Computed values

Task: estimate the ωB97M-V//r2SCAN+rVV10 with a CCSD(T) cluster correction result for the etch step (*O)2Si(OH)2 + HF(g) + H2O(g) → (*O)SiF(OH)2 + *OH + H2O(g) (HF breaking the Si-O back bond, with H2O as the proton's relay) on amorphous SiO2 with 4.1 OH per nm² (at a site where one Si atom starts bonded to O at 1.60, O at 1.63, O at 1.64, O at 1.64 Å, 1.45 nm² cell) (remark: r2SCAN+rVV10 missed its lab check on barriers; one patch of a glass that a learned potential made; one site of one small amorphous model; the surface is metastable, as it has a lower form).
Answer: intrinsic barrier from the adsorbed state 0.92 eV, apparent activation barrier relative to the separated reactants -0.31 eV and ETS − E_products(ads) 0.78 eV

Q: What does HSE06-D3(BJ)//r2SCAN+rVV10 with a ωB97M-V cluster correction give for the etch step (*Ge)2(*GeH)Ge(SH) + HCl(g) → (*Ge)2(*GeH)GeCl + H2S(g) (HCl replacing SH) on Ge(100)-2×1 with each dimer capped by one SH and one H and all SH aligned along one side of the row (at the Ge that starts bonded to S at 2.27, Ge at 2.45, Ge at 2.46 and Ge at 2.51 Å, whose 2.27 Å bond breaks, 1.28 nm² cell) (remark: r2SCAN+rVV10 missed its lab check on barriers)?
A: The ΔE‡ relative to the adsorbed reactants is 0.87 eV, the transition state energy ETS referenced to the free reactants is 0.56 eV and the transition-state energy relative to the adsorbed products is 0.98 eV.

Q: What does rev-vdW-DF2//r2SCAN+rVV10 give for the etch step HCl(g) → Cl (on 1 Hf) + H (on 1 O), with the surface's Hf-F and Hf-F formed, and O-Hf and Hf-F parted (HCl splitting its H-Cl bond, starting over Hf and O) on fluorinated monoclinic HfO2(-111), with 18.3 F per nm² (1.31 nm² cell) (remark: not checked against measurements; a higher saddle may lie on the way; the saddle covers only a later part of the step; the surface is metastable, as it has a lower form)?
A: The intrinsic barrier from the adsorbed state is 1.04 eV, the apparent activation barrier relative to the separated reactants is 0.75 eV and the overall activation energy, taken as the largest climb from any state to a later one is 1.04 eV.

Task: estimate the r2SCAN+rVV10 result for the etch step (*Ge)2SiF2 + F(g) → (*Ge)SiF3 + *Ge• (F• breaking the Si-Ge back bond, from the Si side; once the site has reacted with 1 F2; Ge in place of three of the site's Si neighbours) on Si(100)-(2×1), with one F on each dimer atom (1.18 nm² cell) (remark: this method missed its lab check on barriers; no saddle was found; semilocal DFT tends to lower or remove radicals' barriers; the path was followed in a higher electronic state).
Answer: activation energy from the initial state 0.00 eV